Nb_2 supported on the 0.25 ML (2×2) phase of hcp-bound O on Ru(0001), best structure found, including reacted configurations | PBEsol (remark: the same calculation in r2SCAN+rVV10 missed its lab check; it reacts with the surface, and a lower structure may well be missing) | binding energy per atom against isolated adatoms (positive if bound): 1.03 eV | energy per atom relative to the bulk metal: -1.20 eV
Cu(110) with no preadsorbed species, band of the Mo-Cl stretch of Cl bonded to Cu and Mo (one mode per cell) at the reacting site after the step MoO2Cl2 → MoO2Cl* + Cl*, computational cell 1.1 nm² in area | PBEsol (remark: not checked against measurements; the product may have lower forms) | infrared intensity (per cell, field normal to the surface): 5.9 km/mol
monoclinic hafnia, complex of substitutional W on the Hf site and substitutional Zr on the Hf site (WHf–ZrHf), charge +1, spin 1/2, about C1 symmetry, nucleus: W with 7 O at 1.91 to 2.21 Å, part of the defect and with the most spin | PBEsol on HSE06 geometries (remark: transition-metal guests' couplings missed their lab check; much of the isotropic part may be the PAW potential's error; the PAW potential made test molecules' isotropic parts too large; the orbital term is left out, and may be large; the isotropic part lacks core polarization) | isotropic ¹⁸³W hyperfine coupling a: -110 MHz
interstitial O near the interface of orthorhombic Hf0.5Zr0.5O2(100) on amorphous SiO2, 1.2 Å into the amorphous SiO2 from interface 1, bonded to 1 O + 1 Si at charge +2, bonded to 1 Hf + 1 Si at charge -2 | HSE06 (remark: one site in one model) | net spin moment (charge state -1): 1 μB | length of the O atom's shortest bond, to Si (charge state -1): 1.646 Å | intrinsic atomic orbital (IAO) charge of the O atom (charge state -1): -0.50 e | largest Hirshfeld spin of one atom, on O (charge state -1): 0.86 μB
pristine GaSb(110), etch step *SbH2 + *SbH → *Sb + SbH3(g) (SbH3 forming from SbH2 and a neighbouring SbH; once the site has reacted with 3 HBr), simulation box with 1.58 nm² in-plane area | RPBE//r2SCAN+rVV10 (remark: not checked against measurements; other bonds change too; the initial surface may have a lower form; the path doesn't form the gaseous product) | reverse barrier (from the adsorbed products): 0.45 eV
γ-InSe:P (R3m) with 6.25% of Se replaced by P (1.1 × 10^21 cm^-3), 3D bulk layered phase, charge-neutral ordered dopants, site bonded to 3 In, lower half of its layer along z, undoped r2SCAN+rVV10 cell, 3m dopant site, no spin-orbit | HSE06 on r2SCAN+rVV10 geometries (remark: not checked against measurements; another form is close in energy, and other methods may prefer it) | Fermi level below the valence band edge (undoped host with as many holes in jellium): 0.509 eV
Si(CH3)2(N(C(CH3)(NCH(CH3)2))(CH(CH3)2)) adsorbed on Co(0001) | RPBE//rev-vdW-DF2 (remark: the same calculation in rev-vdW-DF2 missed its lab check) | formation energy (against CH4(g), NH3(g), SiH4(g) and H2(g)): 10.05 eV
hydroxylated β-Ga$_{2}$O$_{3}$(010) surface (5.8 terminal OH nm⁻², 5.8 bridging OH nm⁻²), reaction O-SnMe3* + H2O → O-SnMe2(OH)* + CH4 (co-reactant's ligand exchange; following O-H* + SnMe4 → O-SnMe3* + CH4; the grafted Sn is bonded to one O of the surface), slab model with a 1.37 nm² lateral cell | RPBE//r2SCAN+rVV10 (remark: not checked against measurements) | adsorption energy before reaction (negative if bound): -0.16 eV | reaction energy (from the separated reactants to the separated products): -0.72 eV | reaction energy (from the separated reactants to the separated products, at the best site found): -0.55 eV | reaction energy (from the separated reactants to the adsorbed products, before desorption): -0.60 eV | desorption energy of the gaseous product: -0.12 eV
reaction MoH2Cp2* + O* → MoH2(Cp)* + cyclo[CH(O)CHCHCHCH]* on Mo(111) | r2SCAN+rVV10//rev-vdW-DF2 (remark: this method puts whole depositions too far uphill; an adsorbate's ring lies on the surface, and has nearly left its metal) | reaction energy (each species adsorbed separately): 0.94 eV
amorphous In-Zn mixed oxide with a molar In-to-Zn ratio of 1:2, O atom (neighbours Zn at 1.95 Å (which has 4 O), Zn at 2.03 Å (4 O), Zn at 2.06 Å (4 O), In at 2.18 Å (6 O)), defect-free, melt-quenched sample 6, broadened by 1 eV, energy scale aligned to the experimental peak of ZnO | r2SCAN with half a core hole (remark: not checked against measurements; a learned potential made the glass) | peak cross-section of the O K-edge absorption (1st of 2 peaks): 1.18 Mb | peak cross-section of the O K-edge absorption (2nd of 2 peaks): 1.13 Mb
an extra Ar atom in amorphous Ru50Ta50, in one cell, at the most stable site, with nearby atoms Ta 2.47, Ta 2.49, Ru 2.60, Ta 2.70, Ta 3.08 Å away, without zero-point energy | RPBE on rescaled r2SCAN geometries (remark: not checked against measurements; a learned potential made the glass) | solution energy at the most stable site (per atom, from Ar gas): 6.49 eV
reaction in which water breaks the Si-F bond of aqueous Si(OH)$_{3}$-F, in water alone, 1 additional explicit solvent water, associative mechanism | r2SCAN-D4/SMD//B3LYP-D4 (remark: this method missed its lab check) | Gibbs energy barrier at 25 °C (largest rise from the reactants or any minimum reached first): 86.7 kJ/mol | log10 of the Eyring rate per bond in s⁻¹ (25 °C, in pure water): -2.4